First-principles data

Compound	Space group	Case	Theory	Remark	Result
Ba3Ga4Si2	C2/m	(110) surface, 16.2 Å film	LDA	-	average DOS within approximately ±0.2 eV of the Fermi level 0.522 states/eV per atom
orthorhombic Pd13In3	Amm2, no. 38	neutral v_Pd (site 5 of 7), 32 atoms/cell	r²SCAN	-	mean outward NN displacement Δr around the defect -0.045 Å; max. displacement of host atoms 0.123 Å
TaW3Se6Te2	P3m1	-	r2SCAN+rVV10+SOC	-	average DOS within approximately ±0.4 eV of the Fermi level 0.213 states/eV per atom
monoclinic Y4Zn2Ge2AsN7	Pm, no. 6	dopants far apart	PET-MAD-S 1.6+D3(BJ) (machine-learned potential)	-	defect–defect interaction energy (negative if attractive) 1.073 eV
trigonal Ta3CrAl2C2	P3m1, no. 156	neutral v_Cr, 32 atoms/cell	HSE06	-	average DOS within approximately ±0.4 eV of the Fermi level 0.252 states/eV per atom
TiTaB3	Cmcm	(001) surface, 6.1 Å film	optB88-vdW	doubtful: it includes the strain energy of another functional's geometry	specific surface energy 3.9 J m-2
monoclinic GaAlN2(010) surface	Cm, no. 8	6.3 Å slab	PBEsol	-	E_vac − E_CBM 3.6 eV
tetragonal VMo4GeSi2	I4/mcm, no. 140	-	PBEsol	-	average DOS within approximately ±0.4 eV of the Fermi level 0.595 states/eV per atom; shear modulus (VRH average) 123.2 GPa; VRH Young's modulus 315.6 GPa; elastic constant C11 414.9 GPa; elastic constant C12 175.6 GPa; elastic constant C13 145.9 GPa